DFT results

SrBeGe [P63/mmc] / r²SCAN / area-weighted mean surface energy from the Wulff construction: 0.93 J/m^2 / relative area of the most exposed facet family in the Wulff construction: 42 % / Wulff shape flatness: 1 / elongation of the equilibrium crystal habit: 1.25 / Wadell sphericity of the Wulff polyhedron: 0.94 / E_f of a 5 nm nanoparticle: -0.288 eV/atom
beryllium hafnium telluride BeHfTe [Cmcm, no. 63] / r2SCAN+rVV10 / area-weighted mean surface energy from the Wulff construction: 0.51 J/m^2 / relative area of the most exposed facet family in the Wulff construction: 74 % / Wulff shape flatness: 5.61 / elongation of the equilibrium crystal habit: 1.08 / Wadell sphericity of the Wulff polyhedron: 0.58 / E_f of a 5 nm nanoparticle: -0.532 eV/atom
Cu-Au compound Cu2Au3 [P4132, no. 213] / r²SCAN / area-weighted mean surface energy from the Wulff construction: 1.11 J/m^2 / Wulff shape flatness: 1 / elongation of the equilibrium crystal habit: 1 / Wadell sphericity of the Wulff polyhedron: 0.98 / E_f of a 5 nm nanoparticle: 0.110 eV/atom [observed: Cu0.4Au0.6 (alloy): mean surface energy 0.91 J/m² (1123 K)]
columbite-type SnO2 / r²SCAN / area-weighted mean surface energy from the Wulff construction: 1.55 J/m^2 / relative area of the most exposed facet family in the Wulff construction: 46 % / Wulff shape flatness: 1.06 / elongation of the equilibrium crystal habit: 1.07 / Wadell sphericity of the Wulff polyhedron: 0.94 / E_f of a 5 nm nanoparticle: -1.705 eV/atom
PbO2 [P2/m] / r²SCAN / area-weighted mean surface energy from the Wulff construction: 0.52 J/m^2 / Wulff shape flatness: 1.07 / elongation of the equilibrium crystal habit: 1.68 / E_f of a 5 nm nanoparticle: -0.802 eV/atom
cesium zirconium bismuth nitride Cs2Zr27Bi18N18 [P3m1, no. 156] / r²SCAN / area-weighted mean surface energy from the Wulff construction: 0.26 J/m^2 / relative area of the most exposed facet family in the Wulff construction: 68 % / Wulff shape flatness: 4.49 / elongation of the equilibrium crystal habit: 1 / E_f of a 5 nm nanoparticle: -1.117 eV/atom
titanium mercury nitride Ti10Hg7N6 [R3m, no. 160] / r²SCAN / area-weighted mean surface energy from the Wulff construction: 0.62 J/m^2 / relative area of the most exposed facet family in the Wulff construction: 69 % / Wulff shape flatness: 4.01 / elongation of the equilibrium crystal habit: 1 / Wadell sphericity of the Wulff polyhedron: 0.65 / E_f of a 5 nm nanoparticle: -1.006 eV/atom
Sb2Te3 [Pnma, no. 62] / r2SCAN+D4 / area-weighted mean surface energy from the Wulff construction: 0.24 J/m^2 / relative area of the most exposed facet family in the Wulff construction: 36 % / Wulff shape flatness: 1.42 / elongation of the equilibrium crystal habit: 1.64 / Wadell sphericity of the Wulff polyhedron: 0.86 / E_f of a 5 nm nanoparticle: -0.028 eV/atom
cesium gadolinium osmium silicide CsGdOs4Si4 [P4/mmm, no. 123] / r²SCAN / area-weighted mean surface energy from the Wulff construction: 0.76 J/m^2 / relative area of the most exposed facet family in the Wulff construction: 68 % / Wulff shape flatness: 4.63 / elongation of the equilibrium crystal habit: 1 / Wadell sphericity of the Wulff polyhedron: 0.65 / E_f of a 5 nm nanoparticle: -0.213 eV/atom
calcium beryllium germanide CaBeGe [P4/nmm, no. 129] / r²SCAN / area-weighted mean surface energy from the Wulff construction: 0.69 J/m^2 / relative area of the most exposed facet family in the Wulff construction: 50 % / Wulff shape flatness: 1.79 / elongation of the equilibrium crystal habit: 1 / Wadell sphericity of the Wulff polyhedron: 0.86 / E_f of a 5 nm nanoparticle: -0.335 eV/atom
TiNF [P4/mmm], face: (0 0 1) / r2SCAN+rVV10 / area-weighted mean surface energy from the Wulff construction: 1.05 J/m^2 / relative area of the most exposed facet family in the Wulff construction: 40 % / Wulff shape flatness: 1.44 / elongation of the equilibrium crystal habit: 1 / Wadell sphericity of the Wulff polyhedron: 0.86 / E_f of a 5 nm nanoparticle: -2.415 eV/atom
potassium cobalt arsenide KCo20As6 [P-3m1, no. 164] / r²SCAN / area-weighted mean surface energy from the Wulff construction: 1.05 J/m^2 / relative area of the most exposed facet family in the Wulff construction: 66 % / Wulff shape flatness: 1 / elongation of the equilibrium crystal habit: 1.57 / Wadell sphericity of the Wulff polyhedron: 0.90 / E_f of a 5 nm nanoparticle: 0.079 eV/atom
LiMgAl3TiSi2O12 [P21, no. 4] / r²SCAN / area-weighted mean surface energy from the Wulff construction: 0.47 J/m^2 / relative area of the most exposed facet family in the Wulff construction: 79 %
Hf6HgZn2C4Bi [P21/m, no. 11] / r²SCAN / area-weighted mean surface energy from the Wulff construction: 0.75 J/m^2 / relative area of the most exposed facet family in the Wulff construction: 71 % / Wulff shape flatness: 4.44 / elongation of the equilibrium crystal habit: 1.12 / Wadell sphericity of the Wulff polyhedron: 0.61 / E_f of a 5 nm nanoparticle: -0.577 eV/atom
Er-Ga compound ErGa6 [P4/nbm, no. 125] / r²SCAN / area-weighted mean surface energy from the Wulff construction: 0.85 J/m^2 / Wulff shape flatness: 1 / elongation of the equilibrium crystal habit: 1.23 / Wadell sphericity of the Wulff polyhedron: 0.95 / E_f of a 5 nm nanoparticle: -0.200 eV/atom
La4Cu2Ga2Si2BrF [R3m, no. 160] / r2SCAN+rVV10 / area-weighted mean surface energy from the Wulff construction: 0.66 J/m^2 / relative area of the most exposed facet family in the Wulff construction: 62 % / Wulff shape flatness: 3.34 / elongation of the equilibrium crystal habit: 1 / Wadell sphericity of the Wulff polyhedron: 0.72 / E_f of a 5 nm nanoparticle: -1.150 eV/atom